Simulation summary

formula	system	functional	remark	¹¹⁵In quadrupolar coupling constant C_Q [MHz]
amorphous InGaZnO4 (cooled at 270 K/ps)	In atom (bonded to 5 O; to 4 O without the defect; 2.85 Å from the defect) at interstitial H (charge -1; as a hydroxyl; nearest metals Ga at 2.4 Å, In at 2.5 Å, Zn at 2.5 Å, In at 2.8 Å and In at 2.8 Å)	LAK on r2SCAN geometries	such values missed their lab check, which had only other elements; a learned potential made the glass; metals trap two of the electrons, and in HSE06 such forms are almost never as stable as charge +1; includes a lasting rearrangement of the glass	-95